Calculated properties

crystal & case & method & remark & result \\
\hline
amorphous SiO2 with 2.1 OSiMe3 and 2.1 OH per nm² & etch step (*O)3Si(OSi(CH3)3) + HF(g) + NH3(g) → (*O)3SiF + NH3(g) + Si(CH3)3(OH)(g) (HF replacing OSi(CH3)3, with NH3 as the proton's relay), at the Si that starts bonded to O at 1.59, O at 1.61, O at 1.65 and O at 1.65 Å, whose 1.59 Å bond breaks, 1.45 nm² cell & r2SCAN+rVV10 & one patch of a glass that a learned potential made; one site of one small amorphous model; the saddle covers only part of the step & zero-point correction to the activation barrier (from an intermediate) -0.15 eV; zero-point correction to the transition-state energy (relative to the separated reactants) 0.13 eV \\
a-Si3N4 with 4.3 NH2/nm² and 4.3 NH/nm² & etch step (*N)SiF3 + HF(g) + HF(g) → *NH + HF(g) + SiF4(g) (HF breaking the last Si-N back bond, with a second HF as the proton's relay; once the site has reacted with 2 HF), reaction site: Si, initial bonds to F: 1.57, 1.58 and 1.59 Å, to N: 1.68 Å, bond broken: 1.68 Å, cell area: 1.16 nm² & r2SCAN+rVV10 & a proton is already shared or passed in the adsorbed state; one patch of a glass that a learned potential made; one site of one small amorphous model; the reference surface relaxed to a lower form; the saddle covers only a later part of the step; the surface is metastable, as it has a lower form & zero-point correction to the activation barrier (from the adsorbed state) -0.02 eV \\